{"compound": "Lu2Ru2Al", "space_group": "C2/c", "method": "BEEF-vdW", "volume [Å³/atom]": 19.8}
{"compound": "OV⁰ in 3C-SiC at (+1.5, −0.5, 0)% strain", "method": "ΔSCF r2SCAN with Berry-phase dipoles", "Stark dipole along z [D]": -0.526}
{"compound": "tetragonal Pd8Ra3", "space_group": "#115", "method": "r²SCAN", "volume [Å³/atom]": 23.2}
{"compound": "SnSe:Na ([Na] = 10^18.2 cm⁻³, growth temperature 310 °C, anion share 1)", "method": "VASP (PBEsol with hybrid band edges)", "remark": "an upper limit", "log10 of the compensating charge per cm³": 12}
{"compound": "Sr(OH)Cl", "space_group": "P63mc", "method": "r²SCAN", "binding energy of a hydrogen-like donor [meV]": 218.68, "orbital radius of a hydrogen-like donor [Å]": 5.8, "static permittivity that screens a point charge": 6.3}
{"compound": "orthorhombic AgITe3", "space_group": "#53", "system": "H_i", "method": "r2SCAN+rVV10, against HSE06's band edges", "defect's donor level, below the conduction-band bottom [eV]": 0.97, "interstitial hydrogen's acceptor level above the valence-band top [eV]": 1.13, "defect's deepest level, from the nearer band edge [eV]": 0.58}
{"compound": "tetragonal FeMnO6Sr2", "space_group": "#123", "method": "r2SCAN+U", "net moment [μB/atom]": 0.73}
{"compound": "magnesium-doped Ga2O3 with a dopant concentration of 10^16 cm⁻³, grown at 750 °C with anion share 1 and a hydrogen partial pressure of 10^0 bar", "method": "Our DFT code (r2SCAN)", "remark": "hydrogen from H2 or its compound with the anion, whichever gives it the lower chemical potential", "acceptor level [eV]": 0.385}
{"compound": "V2Mo2O11", "space_group": "P-1", "method": "HSE06", "calculated band gap [eV]": 2.66}
{"compound": "hexagonal AcAlNi (21-30) surface", "space_group": "#189", "system": "no spin", "method": "r²SCAN", "surface energy [J/m2]": 1.01}
{"compound": "M-NdO4Ta", "method": "r²SCAN", "density [g/cm³]": 8.11, "energy above competing phases [meV/atom]": -61}
{"compound": "orthorhombic Er2Ru2Sn", "space_group": "#65", "method": "r²SCAN", "remark": "4f moments left out; the magnetic order is undecided", "net moment [μB/atom]": 0.00}
{"compound": "orthorhombic BMoNi", "space_group": "#62", "method": "r²SCAN", "energy of formation [eV/atom]": -0.40}
{"compound": "B1 AsSc (100) surface", "method": "r2SCAN+rVV10", "work function [eV]": 4.39}
{"compound": "Eu2Cu3P4", "space_group": "P-4m2", "system": "(001) surface", "method": "RPBE", "adsorption energy of CH3 by RPBE [eV]": 0.74}
{"compound": "hexagonal HfS3Te3Th2", "space_group": "#189", "method": "r2SCAN+rVV10", "net moment [μB/atom]": 0.00}
{"compound": "rhombohedral AlF6La", "space_group": "#148", "method": "r2SCAN+rVV10", "calculated least direct gap [eV]": 6.29}
{"compound": "cubic CdO4Sc2", "space_group": "#227", "method": "LDA", "calculated least direct gap [eV]": 2.91}
{"compound": "triclinic H2K2O5Te", "space_group": "#2", "method": "r²SCAN", "energy of formation [eV/atom]": -1.41}
{"compound": "orthorhombic BePtSi (111) surface", "space_group": "#62", "method": "r²SCAN", "remark": "perhaps lowered by a distortion", "surface energy [J/m2]": 1.00}
{"compound": "monoclinic CsCu4O3Rb (001) surface", "space_group": "#12", "system": "another cut", "method": "r2SCAN+rVV10", "remark": "may be polar", "surface energy [J/m2]": 0.36}
{"compound": "rhombohedral MgO3Sn (11-20) surface", "space_group": "#161", "system": "against: InP", "method": "HSE06, with the vacuum from r2SCAN+rVV10", "ionisation energy by HSE06 [eV]": 9.06, "electron affinity by HSE06 [eV]": 4.85}
{"compound": "GaN: the GaN(10−10) surface with 1 Mg and 1 O added, structure 279c98", "method": "Our DFT code (PBEsol)", "energy from the start [eV]": 0.54}
{"compound": "tetragonal NpOTe", "space_group": "#129", "method": "r²SCAN", "volume [Å³/atom]": 22.9}